Computed values

At the PET-OMat-S+D3(BJ) (machine-learned potential) level, NaTaBr6 (C2/m) shows a Voigt–Reuss–Hill shear modulus of 5.70 GPa, a polycrystalline Young's modulus (Hill) of 14.74 GPa and a Voigt-Reuss-Hill Poisson ratio ν_VRH of 0.293.
At the r2SCAN+D3(BJ)-ATM+SOC level, Y5ScAs3Te3 (Cm) (remark: doubtful: it includes the strain energy of another functional's geometry) shows a formation energy from the elements of -1.74 eV atom⁻¹.
According to vdW-DF-cx, Cs2KRbTe6 (Cm) has a formation energy from the elements of -0.86 eV atom⁻¹.
At the r²SCAN level, vanadium substituting for Sn in Fe3Sn (P63/mmc) (sublattice concentration 1/6) (remark: doubtful) shows a density of electronic states g(E) within roughly 0.4 eV on either side of the Fermi level of 0.687 states/eV per atom, an electron spin polarization in an energy window around E_F of -45.34 %, a net spin magnetisation per cell of 41.95 μB and a highest spin magnetic moment among all atomic sites of 2.555 μB.
According to HSE, the point defect Sr_Pt^× in SrPt2Cd4 (P42/mnm) (28 atoms/cell) has a density of electronic states g(E) within roughly 0.4 eV on either side of the Fermi level of 0.320 states/eV per atom.
At the r²SCAN level, the (110) surface of La3GaO (P4/mmm) (5.3 Å film) shows a work function Φ of 2.72 eV.
According to LDA, a sheet of CdBr2 (R-3m) (1 layer) has a calculated E_g^dir of 3.574 eV.
According to HISS+SOC, the (110) surface of BaPdO3 (C2/m) (film 9.7 angstroms in thickness) has a calculated E_g^dir of 4.238 eV.
According to r2SCAN+rVV10, the point defect Cr_Cu in copper metasilicate (Pmma) (sublattice concentration 1/6) (remark: not the ground state) has a lattice constant a of 8.959 angstrom, a lattice constant b of 2.852 angstrom, a lattice parameter c of 4.462 angstrom, a ⟨d_NN⟩ (dopant site, 4-fold coordination) of 1.919 angstrom and an atomic volume change ΔΩ/Ω_0 of 0.812 %.
At the r²SCAN level, Zn substituting for Ga (7-fold site) in Y3Cu2Ga7 (C2/m) (1 in 21) shows a lattice constant a of 9.383 angstrom, a lattice constant b of 5.407 angstrom, a lattice parameter c of 8.937 angstrom, a ⟨d_NN⟩ (dopant site, 7-fold coordination) of 2.624 angstrom and an atomic volume change ΔΩ/Ω_0 of -0.098 %.
According to HISS, an atomically thin sheet of vanadium oxyphosphate (P4/nmm) (2-layer stack) has a conduction-band effective mass of 2.11 m₀.
At the GGA-PBEsol level, Sn substituting for Ti (16-fold site) in Ti4Ni2O (Fd-3m) (1 in 16) shows a substitution energy E_sub of 1.27 eV.
According to HSE, the (11-20) surface of Pb2CdSn2S5 (R-3m) (4.1 Å film) has a calculated band gap of 2.27 eV.
At the r²SCAN level, a neutral Ga vacancy (5-fold site) in BaGa3Si (I4mm) (45-atom cell, from the pure elements) shows a ΔE_f of 1.38 eV.
At the HSE level, the (10-10) surface of Sc6MnAs2 (P-62m) (6.2 Å film) shows a density of electronic states g(E) within roughly 0.2 eV on either side of the Fermi level of 0.847 states/eV per atom.
According to r²SCAN, La3Al4 (Immm) has a ρ_calc of 4.414 g/cm³, a mean nearest-neighbor separation of 2.906 angstrom, a lattice constant a of 4.393 angstrom, a lattice constant b of 4.573 angstrom, a lattice parameter c of 19.65 angstrom and an average distance from Al to its 2 nearest neighbors of 2.603 angstrom.
At the optPBE-vdW level, the (0001) surface of CmCl3 (P63/m) (film 10.3 angstroms in thickness) shows an EA of 4.40 eV.
According to r²SCAN, SrMg2InGe (I4mm) has a density of electronic states g(E) within roughly 0.2 eV on either side of the Fermi level of 0.243 states/eV per atom.
According to r²SCAN, the point defect S_P in Y2PTe (R3m) (25% S doping) has a density of electronic states g(E) within roughly 0.4 eV on either side of the Fermi level of 0.407 states/eV per atom.
At the GGA-PBEsol level, PdNi2Ge2Si (P4mm) shows a c33 of 277.7 GPa, a c44 of 49.04 GPa, a Voigt-Reuss-Hill Poisson ratio ν_VRH of 0.352, a longitudinal wave speed c_L in a polycrystal of 5.180 km/s, a polycrystalline shear wave velocity of 2.476 km/s and an elastic Debye temperature θ_D of 346.0 K.
At the GGA-PBEsol level, ZrNbFeCo3 (R3m) shows a ρ_calc of 9.005 g/cm³, a mean nearest-neighbor separation of 2.498 angstrom, a lattice constant a of 4.806 angstrom, a lattice parameter c of 11.53 angstrom, an average distance from Co to its 6 nearest neighbors of 2.392 angstrom and an average distance from Fe to its 6 nearest neighbors of 2.370 angstrom.
At the GGA-PBEsol level, the point defect Y_Ba in Ba2SrMgO (P4/mmm) (sublattice concentration 1/12) shows a substitution energy E_sub of -0.19 eV.
At the r2SCAN+D4 level, the point defect V_In^× (site 2 of 2) in In2Ga2S3Se (R3m) (32-atom host supercell, chemical potentials taken from the elemental phases) shows a ΔE_f of 3.07 eV.
At the r²SCAN level, GdNi2Pd2In (Imm2) shows a magnetic moment per atom of 1.14 μB/atom.
At the GGA-PBEsol level, the point defect Rh_Cu^× (next to 12 Cu) in RhCu7 (Fm-3m) (32 atoms/cell) shows a density of electronic states g(E) within roughly 0.4 eV on either side of the Fermi level of 0.633 states/eV per atom.
According to HSE, CuAg2InTiSe4 (P-42m) (remark: doubtful: the cell and its end members may not have kept one structure) has a mixing energy relative to Ag3InTiSe4 and Cu3InTiSe4 in the P-43m structure of -15.57 meV atom⁻¹.
According to r²SCAN, the (100) surface of LaRh2P2 (P4/nmm) (film 12.5 angstroms in thickness) has a density of electronic states g(E) within roughly 0.2 eV on either side of the Fermi level of 0.348 states/eV per atom.
According to r²SCAN, the (010) surface of CsOsNO3 (Pnma) (film 10.9 angstroms in thickness) has a surface formation energy of 0.15 J/m^2.
At the r2SCAN+SOC level, the point defect V_Hf^× in Hf2GaC (R-3m) (28-atom host supercell, chemical potentials taken from the elemental phases) (remark: doubtful: it includes the strain energy of another functional's geometry) shows a ΔE_f of 5.15 eV.
At the TM level, the (100) surface of Mg2ZnS2Se (Cmc21) (film 11.9 angstroms in thickness) shows a valence band maximum below the vacuum level of 5.99 eV.
According to PET-OMAD-S (machine-learned potential), the (100) surface of Hf2TiN3 (P21/m) (film 16.2 angstroms in thickness) has a surface formation energy of 2.79 J/m^2.
According to GGA-PBEsol, the point defect V_Sc^× (11-fold site) in Sc4N2Se3 (C2/m) (27 atoms/cell) has a highest spin magnetic moment among all atomic sites of 0.325 μB.